Formula; Symmetry; Case; Theory; Result
Pt3Al5Si; Imm2; wavelength: 633, thickness: 10; PBEsol, from the optical spectrum; plasma energy of the free electrons 6.72 eV
double perovskite Cs2NaSbCl6; Fm-3m; -; r2SCAN; net moment 0.00 μB/atom